Formula; Symmetry; Functional; Wavelength of the reflectance dip [nm]; dip reflectance [%]
Ti5Ir4Ga; P4/mmm; DFT-r2SCAN; 600; 45
Sr2Ga3Si; Fmmm; DFT-r2SCAN; 430; 40
Ti4N5; I4/m; DFT-r2SCAN; 440; 33
MgNi; Pm-3m; DFT-r2SCAN; 420; 35
Pd3ZnAl2; P4/mmm; DFT-r2SCAN; 420; 23
Ta6WMo5; Immm; DFT-r2SCAN; 480; 48
CaCu3Ga2; P6/mmm; DFT-r2SCAN; 480; 53
Cu3Al; Immm; DFT-r2SCAN; 540; 36
V5Co; Cmmm; DFT-r2SCAN; 460; 53
Mg4Ag3Bi; R-3m; DFT-r2SCAN; 670; 65
BaMgAl; I4/mmm; DFT-r2SCAN; 700; 53
quaternary Heusler MnFeCoGa; F-43m; DFT-r2SCAN; 450; 48